Calculated properties

## TiV3O8 (space group Cm, monoclinic), -2.4% (001) biaxial strain
PBEsol results
magnetic moment: 0.25 μ_B/atom

## GaAlN2 (space group Pmn21)
PBE results
K_0: 183 GPa

## Ti2CN (space group Pmm2)
PBEsol results
E_form: -1.44 eV per atom

## Ta4NbMo3C4 (space group Pm, monoclinic)
MACE-MPA-0 (machine-learned potential) results
remark: without LO-TO splitting
highest Γ-point phonon frequency: 569 cm-1